DFT results

PBEsol gives Ca₁₆Hf₁₅TeO₄₈ [P1̄] a rigidity modulus of 93 GPa and a modulus of elasticity in tension of 235 GPa.
r2SCAN predicts that Ca₂Ir₂In [Immm] has a rigidity modulus of 40 GPa and a modulus of elasticity in tension of 104 GPa.
HSE06 gives AgCuZnSnO₄ [I4̄] a calculated band gap of 0.00 eV.
r2SCAN gives CrPa2O8 [P-1] a crystal density of 6.48 g/cc, an energy relative to competing phases of 5 meV/atom and a cohesive energy per atom of 6.57 eV/atom.